## delafossite FeCuO<sub>2</sub> (space group #166)
r2SCAN+U results
wavenumber of the lowest optical phonon at the Γ point: 123 cm-1

## V<sub>2</sub>Si<sub>2</sub>O<sub>7</sub> (space group #2)
r2SCAN+U results
wavenumber of the lowest optical phonon at the Γ point: 117 cm-1

## Ag2ZnSiS4 (space group I-4)
r2SCAN+rVV10 results
wavenumber of the lowest optical phonon at the Γ point: 27 cm-1
highest zone-centre phonon wavenumber with the longitudinal-optical (LO) correction: 535 cm-1
largest principal static dielectric constant: 8.53

## CuAs<sub>2</sub>O<sub>6</sub> (space group #12)
r2SCAN+U results
wavenumber of the lowest optical phonon at the Γ point: 139 cm-1

## AgZnSe<sub>2</sub>O<sub>8</sub> (space group #12)
r2SCAN results
wavenumber of the lowest optical phonon at the Γ point: 49 cm-1

## Zr<sub>6</sub>N<sub>5</sub> (space group #12)
r2SCAN results
wavenumber of the lowest optical phonon at the Γ point: 166 cm-1
ω<sub>max</sub>(Γ) without LO-TO splitting: 533 cm-1

## Sn<sub>2</sub>MnCdO<sub>6</sub> (space group #146)
r2SCAN results
wavenumber of the lowest optical phonon at the Γ point: 118 cm-1

## BaFe2O4 (space group Cmc21)
r2SCAN+U results
wavenumber of the lowest optical phonon at the Γ point: 68 cm-1